Simulation summary

| compound | symmetry | functional | theoretical band gap [eV] |
|---|---|---|---|
| calcium gallium germanide Ca₄GaGe | #123 | DFT-r2SCAN | 0.00 |